W [Pm-3n], C trapped at a vacancy, the lowest of the inequivalent W sites, C next to 6 W
functional: r²SCAN
remark: not checked against measurements
binding energy of interstitial C to the vacancy (positive if they attract, without zero-point energy): 1.81 eV
binding energy of interstitial C to the vacancy (positive if they attract, with zero-point energy): 1.85 eV